We ran r2SCAN on the (0001) Sc6Zr2N surface (P-3m1, trigonal) and found that its work function is 3.83 eV.

When La2SbH3 (P-3m1) is calculated with HSE06 with spin-orbit coupling, the excess of the least direct gap over the band gap by HSE06 with spin-orbit coupling is 0.49 eV and the narrowing of HSE06's band gap by spin-orbit coupling is 0.10 eV.

We ran r2SCAN on Dy2Fe12Al5 (R3m, rhombohedral) and found that its shear modulus is 63 GPa and its Young's modulus is 158 GPa.

We ran r2SCAN on the (0001) NaCeS2 surface (R-3m, rhombohedral) and found that its ionization potential is 1.92 eV.

We ran r2SCAN on NbPd6Al (P4/mmm, tetragonal) and found that its formation energy is -0.49 eV per atom.

When potassium calcium fluorocarbonate (P-6m2, hexagonal) is calculated with derived from HSE06, and from the study of self-trapping (r2SCAN+rVV10, with the carrier's self-interaction removed), with any spin-orbit correction, the calculated band gap, with any spin-orbit shift, less the depth of the self-trapped hole's level is 4.09 eV.

When CaTi2SnO6 (Pmc21) is calculated with r2SCAN, the formation energy is -2.94 eV per atom.

We ran r2SCAN+rVV10 on Sr2PH (R-3m, rhombohedral) and found that its density is 3.31 g/cm³, its energy above competing phases is 116 meV/atom and its cohesive energy is 3.41 eV/atom.

We ran r2SCAN on Sc3AgGa2 (P-3m1, trigonal) and found that its shear modulus is 35 GPa and its Young's modulus is 92 GPa.

We ran r2SCAN on the (1 0 0) Ag3Al surface (Pmmn, orthorhombic) and found that its surface energy is 0.99 J/m².

When the (100) surface of Y2Sc3Rh2 (C2/c) (sites: 1) is calculated with RPA, on RPBE's structures, the adsorption energy of O in the RPA is -3.81 eV, the adsorption energy of OH in the RPA is -2.73 eV and the adsorption energy of O less that of OH in the RPA is -1.08 eV.

When LaY15Pt16P16 (Fmm2, orthorhombic) is calculated with r2SCAN, the shear modulus is 53 GPa and the Young's modulus is 140 GPa.

We ran r2SCAN on Ti2Ta3B6 (Amm2, orthorhombic) and found that its bulk modulus is 276 GPa.

We ran PBEsol on Hf3InN (Cmcm, orthorhombic) and found that its bulk modulus is 150 GPa.

We ran r2SCAN on ScPd2Sn2 (Pmmn) and found that its volume is 20.3 Å³ per atom.

When Ag16Cu8AuO4(PO4)7 (P1) is calculated with HSE06, the calculated band gap is 0.51 eV.

When the (510) surface of Cu7Al3 (C2/m) is calculated with the study of adsorption in BEEF-vdW (on RPBE's structures), the spread of the adsorption energy of S over BEEF-vdW's ensemble is 0.18 eV.

When the (0 1 0) Sr2LaAu3 surface (Cmmm, orthorhombic) is calculated with RPBE (remark: on (010), N next to Sr, H to Au and Sr), the barrier to splitting gaseous NH3 in RPBE is 0.56 eV, the barrier to splitting adsorbed NH3 in RPBE is 1.02 eV, the transition-state energy for splitting NH3 in RPBE is 0.557 eV and the energy of NH3's fragments side by side in RPBE is -0.78 eV.

We ran the study of a defect (r2SCAN, against HSE06's band edges) on a Cu-on-Si substitution in α-quartz silicon(IV) oxide (P3221, trigonal) and found that its defect's formation energy in mid-gap, under the growth that favours it is 3.08 eV.

We ran r2SCAN+rVV10 on Ba2GeTe4 (P21/m, monoclinic) and found that its volume is 37.9 Å³ per atom.

We ran r2SCAN on Na3Cu2H6 (I4/mmm, tetragonal) and found that its elongation of the equilibrium shape is 1, its flatness of the equilibrium shape is 2.38, its share of the equilibrium shape on its main form of face is 50 %, its mean surface energy of the equilibrium shape is 0.38 J/m², its formation energy of a 5 nm particle is -0.107 eV per atom and its sphericity of the equilibrium shape is 0.82.

When the (101) surface of Na2Au (I4/mcm) is calculated with r2SCAN, the surface energy is 0.40 J/m².

We ran r2SCAN+U on Rb2V3O8 (P4bm) and found that its density is 3.38 g/cm³ and its energy above competing phases is -25 meV/atom.

We ran the study of doping limits (r2SCAN+rVV10, against HSE06's band edges) on ordered Ga0.5Al0.5N (P3m1, trigonal) and found that its n-type doping limit below the conduction-band bottom is -0.48 eV and its p-type doping limit above the valence-band top is 0.20 eV.

We ran r2SCAN on Zr3AsO (Cmcm) and found that its calculated band gap is 0.00 eV.

When Cu2As2O7 (C2/c) is calculated with r2SCAN, the bulk modulus is 77 GPa.

When a neutral N vacancy in La3SnN2 (Pmmn) (N-rich) is calculated with r2SCAN, the formation energy is 1.18 eV.

When the (101) surface of ScSi3 (Cmcm) is calculated with r2SCAN, the surface energy is 1.30 J/m².

When Sb(BF4)F4 (Cmcm, orthorhombic) is calculated with HSE06, the calculated band gap is 7.03 eV.

When SrY2Te4 (P2/m) is calculated with r2SCAN+rVV10, the calculated band gap is 0.99 eV.

When the (10-10) surface of YTc2 (P63/mmc) is calculated with r2SCAN+rVV10, the surface energy is 2.02 J/m².

When GaSnO2 (R-3m, rhombohedral) is calculated with r2SCAN, the bulk modulus is 147 GPa.